First-principles data

[SevenNet-0 (machine-learned potential)] Ti₅Nb (Amm2), -3% [001] uniaxial strain (remark: doubtful): E(ε) − E(0) = 1.293 meV/atom, uniaxial stress (tension positive) = -0.739 GPa